Calculated properties

At the HSE06 level, InSb2S4Cl (001) (C2/m) (top layer S, then In, from the bulk band edges) shows an E_vac − E_CBM of 4.40 eV.

According to HSE06, the (010) face of Sc2Te3 (scandium sesquitelluride) (C2/m) (top layer ScTe2, then Sc2Te2, from the bulk band edges) has an E_vac − E_CBM of 4.39 eV.

At the r²SCAN level, kesterite SnBeCu2Se4 (110) (top layer Se, then CuSn, from the bulk band edges) shows an E_vac − E_CBM of 4.81 eV.

At the r²SCAN level, the (203) face of K6Pb2O5 (potassium lead oxide) (P-1) (top layer PbO, then K12Pb2O8, from the bulk band edges) shows an E_vac − E_CBM of 0.72 eV.

According to HSE06, the (001) surface of RbSb2 (C2/m) (ending in Sb over Rb, from the bulk band edges) has an E_vac − E_CBM of 2.70 eV.

According to HSE06, the (103) face of Ag3Ga2AlSe6 (silver gallium aluminum selenide) (I-4) (top layer 3 Se, then GaAl2, from the bulk band edges) has an E_vac − E_CBM of 4.52 eV.

According to HSE06, CaBa2O2F2 (101) (I4/mmm) (top layer F, then Ba, from the bulk band edges) has an E_vac − E_CBM of -0.08 eV.

According to r²SCAN, SrBON (001) (P2_1/c) (top layer O, then O and Sr2B2N, from the bulk band edges) has an E_vac − E_CBM of 1.22 eV.